First-principles data

Calculations on HfI₄/hydroxylated α-Al₂O₃(0001), bridging OH density 15.3 nm⁻² (coverage 0.73 per nm², intact) with rev-vdW-DF2//r2SCAN+rVV10 (remark: not checked against measurements) yield an E_ad (negative values indicate attraction to the surface) of -2.52 eV.